Ca₃Ga₁₁ (space group Immm, #71) | r2SCAN | magnetization M 0.00 Bohr magnetons per atom
Y5Hf3N8 (space group R-3m) | PBEsol | magnetization M 0.00 Bohr magnetons per atom
RuSi₂ (space group Cmce, #64) | r2SCAN+rVV10 | magnetization M 0.00 Bohr magnetons per atom
Ag₇Li (space group P4/mmm, #123) | r2SCAN | magnetization M 0.00 Bohr magnetons per atom
HgMg₂S₃ (space group Fdd2, #43) | r2SCAN | magnetization M 0.00 Bohr magnetons per atom
Ag₁₆Al₁₅BiS₂₄Se₈ (space group P1, #1) | HSE06 | magnetization M 0.00 Bohr magnetons per atom
B₂₆IrN₂₇ (space group Cm, #8) | r2SCAN+rVV10 | magnetization M 0.00 Bohr magnetons per atom
Co₃O₈Zn₂ (space group P6₃mc, #186) | r2SCAN (remark: the magnetic order is undecided) | magnetization M 0.23 Bohr magnetons per atom